{"compound": "wurtzite Si₀.₅Ge₀.₅", "space_group": "P6₃mc, #186", "system": "(101̄0)-oriented surface, 3.4 Å film, hydrogen-capped", "method": "PBE0@PBE", "conduction band minimum below the vacuum level [eV]": 2.68}
{"compound": "WO₂ (tungsten(IV) oxide)", "space_group": "P6₃/mmc, #194", "system": "free-standing 2D crystal, 1 layer", "method": "PBE0@PBE", "conduction band minimum below the vacuum level [eV]": 4.31}
{"compound": "CaMgSi (calcium magnesium silicide)", "space_group": "Pnma, #62", "system": "(001)-oriented surface, 4.1 Å film", "method": "PBEsol", "conduction band minimum below the vacuum level [eV]": 2.21}
{"compound": "3R-tungsten(IV) sulfide", "space_group": "R3m, #160", "system": "free-standing 2D crystal, 3 layers", "method": "PBE+D3(BJ)", "remark": "doubtful", "conduction band minimum below the vacuum level [eV]": 3.85}
{"compound": "BiSbTe₃", "space_group": "R3m, #160", "system": "free-standing 2D crystal, 3 layers", "method": "HSE06@PBE", "remark": "doubtful", "conduction band minimum below the vacuum level [eV]": 4.30}
{"compound": "AlGa₂As₃", "system": "slab cut parallel to the (112̄0) plane, about 8 Å thick ({110} on the underlying cubic axes), with N for the outermost As", "method": "LDA", "conduction band minimum below the vacuum level [eV]": 4.85}
{"compound": "GaBAs₂", "space_group": "R3m, #160", "system": "(112̄0)-oriented surface, 7.5 Å film", "method": "PBE", "conduction band minimum below the vacuum level [eV]": 4.34}
{"compound": "Al₄GaP₂Sb₃", "space_group": "R3m, #160", "system": "(112̄0)-oriented surface, 4.2 Å film", "method": "PBE+D3", "conduction band minimum below the vacuum level [eV]": 3.54}
{"compound": "Al₃P₂As", "space_group": "P3m1, #156", "system": "(112̄0)-oriented surface, 3.9 Å film", "method": "LDA", "conduction band minimum below the vacuum level [eV]": 4.01}
{"compound": "W3S5Se", "space_group": "Cm", "system": "sheet, 2 layers", "method": "r²SCAN+D3(BJ)", "remark": "doubtful", "conduction band minimum below the vacuum level [eV]": 3.72}
{"compound": "GaIn₅Te₅Se", "system": "free-standing 2D crystal", "method": "SCAN", "conduction band minimum below the vacuum level [eV]": 4.17}
{"compound": "Ag₂Li₂Cl₃Br", "space_group": "R3m, #160", "system": "(112̄0)-oriented surface, 7.6 Å film", "method": "revPBE+D3(BJ)", "conduction band minimum below the vacuum level [eV]": 3.02}
{"compound": "ordered Sn₀.₇₅Ge₀.₂₅Se", "system": "free-standing 2D crystal", "method": "HSE06@PBE", "remark": "doubtful", "conduction band minimum below the vacuum level [eV]": 3.24}
{"compound": "BiGa₂SbTe₆", "system": "free-standing 2D crystal", "method": "PW91", "conduction band minimum below the vacuum level [eV]": 4.56}
{"compound": "zinc-blende CuCl", "space_group": "F-43m", "system": "(110) surface, 13.1 Å film", "method": "PBE", "conduction band minimum below the vacuum level [eV]": 4.05}
{"compound": "Ga₃PAsSb", "space_group": "P3m1, #156", "system": "(112̄0)-oriented surface, 8.0 Å film", "method": "LDA", "conduction band minimum below the vacuum level [eV]": 4.30}
{"compound": "alpha-tin(II) oxide", "system": "free-standing 2D crystal, 4 layers", "experiment": "SnO (P4/nmm): electron affinity 3.8 eV (printed film about 4 nm thick, UPS)", "method": "PBEsol+D3(BJ)", "conduction band minimum below the vacuum level [eV]": 3.94}
{"compound": "Sn₂GeSeTe₂", "space_group": "P3m1, #156", "system": "(112̄0)-oriented surface, 4.3 Å film", "method": "PBEsol", "conduction band minimum below the vacuum level [eV]": 3.88}
{"compound": "Sb₂Se₃ (diantimony triselenide)", "space_group": "Pnma, #62", "system": "free-standing 2D crystal, 2 layers", "experiment": "Sb2Se3 (Pnma): electron affinity 4.15 eV", "method": "PBE+D3", "conduction band minimum below the vacuum level [eV]": 4.21}
{"compound": "ordered MoS₁.₅Se₀.₅", "space_group": "C2/m, #12", "system": "free-standing 2D crystal, 1 layer", "method": "LDA", "remark": "doubtful", "conduction band minimum below the vacuum level [eV]": 3.85}
{"compound": "Bi₂Li₂Se₃S", "space_group": "Imm2, #44", "system": "(100)-oriented surface, 11.2 Å film", "method": "PBE0@PBE", "conduction band minimum below the vacuum level [eV]": 3.52}
{"compound": "Mg₂Ge (dimagnesium germanide)", "system": "slab cut parallel to the (111) plane, about 11 Å thick", "method": "PBE0@PBE", "conduction band minimum below the vacuum level [eV]": 2.35}
{"compound": "PbMgO₂", "space_group": "P4mm, #99", "system": "free-standing 2D crystal, 1 layer", "method": "r²SCAN+rVV10", "remark": "doubtful", "conduction band minimum below the vacuum level [eV]": 1.56}
{"compound": "Bi₂Sb₂Te₃Se₃", "system": "free-standing 2D crystal", "method": "PBE", "conduction band minimum below the vacuum level [eV]": 4.86}